[PBEsol+DMFT at 600 K with U = 6.5 eV and a fixed double counting] CoNi (R-3m), u: 6.5, double counting: fixed, kelvin: 600: smaller of the magnetic-ion shares of the valence and conduction band edge states in DMFT, taken as 0 when no gap exists or a wide band sets it = 0.0 %
[GGA-PBE] rhombohedral Hf2NiTe2 (R-3m, No. 166): volume per atom = 25.0 Å³ per atom
[HSE] rocksalt rubidium chloride (Fm-3m, No. 225): computed VBM–CBM gap = 6.35 eV; vs experimental value: band gap 8.3 eV
[r²SCAN] tetragonal SnCo4Zr3 (I4/mmm, No. 139): E_f = -0.33 eV/atom